Computed values

We ran VASP (mBJ) on a 7-µm-thick 2H-SiC drift layer doped to 1 × 10¹⁶ cm⁻³ (remark: an upper limit) and found that its log₁₀ of the tunnelling current density Jt at the breakdown voltage is -20 A/cm².
When a wurtzite (2H) BP layer 20 µm thick with a dopant density of 4 × 10^15 cm^-3 is calculated with Quantum ESPRESSO (PBE) (remark: an upper limit), the log₁₀ of the tunnelling current density Jt at the breakdown voltage is -20 A/cm².
We ran VASP (PBE) on a diamond-cubic carbon layer with a thickness of 10 µm and a doping concentration of 1×10¹⁶ cm⁻³ (remark: an upper limit) and found that its log₁₀ of the tunnelling current density Jt at the breakdown voltage is -20 A/cm².
When a 1.25-µm-thick Al3InP4 layer doped at 1 × 10¹⁵ cm⁻³ is calculated with VASP (mBJ) (remark: an upper limit), the log₁₀ of the tunnelling current density Jt at the breakdown voltage is -20 A/cm².
When a 0.92-µm-thick Ga2AsP layer doped at 1 × 10¹⁵ cm⁻³ is calculated with VASP (mBJ) (remark: an upper limit), the log₁₀ of the tunnelling current density Jt at the breakdown voltage is -20 A/cm².
When a 0.5-µm-thick AlIn3As3P layer doped at 1 × 10¹⁵ cm⁻³ is calculated with band-to-band tunnelling in the simulated diode, from HSE06-matched PBE bands, the log₁₀ of the tunnelling current density Jt at the breakdown voltage is -5.21 A/cm².
When a wurtzite (2H) BN layer 30 µm thick with a dopant density of 2 × 10^15 cm^-3 is calculated with VASP (PBE) (remark: an upper limit), the log₁₀ of the tunnelling current density Jt at the breakdown voltage is -20 A/cm².
We ran band-to-band tunnelling in the simulated diode, from HSE06-matched PBE bands on a 0.5-µm-thick GaAs layer doped at 1 × 10¹⁵ cm⁻³ and found that its log₁₀ of the tunnelling current density Jt at the breakdown voltage is -10.8 A/cm².
When a 20 µm thick 3C-AlN layer doped at 4 × 10¹⁵ cm⁻³ is calculated with VASP (mBJ) (remark: an upper limit), the log₁₀ of the tunnelling current density Jt at the breakdown voltage is -20 A/cm².
We ran Band-to-band tunnelling model with HSE06 gap and PBE momentum matrix elements on 10 µm of 3C-Al2GaInN4, doped to 1e16 cm⁻³ and found that its log₁₀ of the tunnelling current density Jt at the breakdown voltage is -10.8 A/cm².
We ran VASP (mBJ) on a 1.12-µm-thick Al2Ga2As3Sb layer doped at 1 × 10¹⁵ cm⁻³ (remark: an upper limit) and found that its log₁₀ of the tunnelling current density Jt at the breakdown voltage is -20 A/cm².
When 0.95 µm of Al3GaSb4, doped to 1e15 cm⁻³ is calculated with VASP (mBJ) (remark: an upper limit), the log₁₀ of the tunnelling current density Jt at the breakdown voltage is -20 A/cm².
When a wurtzite (2H) GaN layer 10 µm thick with a dopant density of 7 × 10^15 cm^-3 is calculated with Band-to-band tunnelling model with HSE06 gap and PBE momentum matrix elements, the log₁₀ of the tunnelling current density Jt at the breakdown voltage is -18.9 A/cm².
When a 20 µm thick 3C-AlGa3N4 layer doped at 9 × 10¹⁵ cm⁻³ is calculated with Band-to-band tunnelling model with HSE06 gap and PBE momentum matrix elements, the log₁₀ of the tunnelling current density Jt at the breakdown voltage is -19.6 A/cm².
When a 1.6-µm-thick Al2Ga2As3P layer doped at 1 × 10¹⁵ cm⁻³ is calculated with band-to-band tunnelling in the simulated diode, from HSE06-matched PBE bands (remark: an upper limit), the log₁₀ of the tunnelling current density Jt at the breakdown voltage is -20 A/cm².
When InP with a dopant density of 1.5 × 10¹⁶ cm⁻³ over a thickness of 1.3 µm is calculated with band-to-band tunnelling in the simulated diode, from HSE06-matched PBE bands, the log₁₀ of the tunnelling current density Jt at the breakdown voltage is -11.4 A/cm².
When Ga3InP4 with a dopant density of 1 × 10¹⁶ cm⁻³ over a thickness of 0.97 µm is calculated with band-to-band tunnelling in the simulated diode, from HSE06-matched PBE bands (remark: an upper limit), the log₁₀ of the tunnelling current density Jt at the breakdown voltage is -20 A/cm².
We ran VASP (PBE) on a 1.15-µm-thick Al3GaAs3P layer doped at 1 × 10¹⁵ cm⁻³ (remark: an upper limit) and found that its log₁₀ of the tunnelling current density Jt at the breakdown voltage is -20 A/cm².
We ran band-to-band tunnelling in the simulated diode, from HSE06-matched PBE bands on 0.5 µm of AlIn3As4, doped to 1e15 cm⁻³ and found that its log₁₀ of the tunnelling current density Jt at the breakdown voltage is -1.81 A/cm².
We ran VASP (mBJ) on a 1.15-µm-thick GeSi layer doped at 1 × 10¹⁵ cm⁻³ (remark: an upper limit) and found that its log₁₀ of the tunnelling current density Jt at the breakdown voltage is -20 A/cm².